Computed values

ZnO(0001) (wurtzite, hydroxylated, 5.6 bridging OH/nm²), surface Zn atom (bonded to 3 O, and to Cl of the adsorbate; 1.1 Å below the adsorbate-free surface's top heavy atom; one of 2 alike) beside the adsorbed product of the step O-H* + ZrCl4 → O-ZrCl3* + HCl, adsorption density 0.92 nm⁻² / r2SCAN+rVV10 (remark: the slab has an unscreened polarization field; the product may have lower forms) / d<sub>min</sub>(Zn–O): 1.98 Å / Zn-O bond length (max): 2.07 Å / distance from surface Zn to the bonded Cl atom of the adsorbate: 2.46 Å
bare amorphous InGaZnO<sub>4</sub> substrate, surface Zn atom (bonded to 4 O; 1.8 Å below the adsorbate-free surface's top heavy atom) beside reacted AlMe2Cl (split into CH3AlCl (on O) and CH3 (on O)), adsorption density 0.86 nm⁻² / r2SCAN+rVV10 (remark: one small patch, and a learned potential made the glass; other products may be lower) / d<sub>min</sub>(Zn–O): 1.88 Å / Zn-O bond length (max): 2.14 Å